T-phase (P42/nmc) HfO₂ (112) film with 10 layers of metal ions and vacuum on both sides, indexed on a 3.6 × 3.6 × 5.2 Å cell, bare by r2SCAN+rVV10 (remark: not checked against measurements; the film left that phase as it relaxed, and what it became depends on the search) → interlayer spacing between cation layers 1 and 2 (numbered from the surface, averaged over both faces) 1.304 angstrom, interlayer spacing between cation layers 2 and 3 (numbered from the surface, averaged over both faces) 2.201 angstrom, interlayer spacing between cation layers 3 and 4 (numbered from the surface, averaged over both faces) 1.500 angstrom, interlayer spacing between cation layers 4 and 5 (numbered from the surface, averaged over both faces) 2.086 angstrom, interlayer spacing between cation layers 5 and 6 (numbered from the surface, averaged over both faces) 1.544 angstrom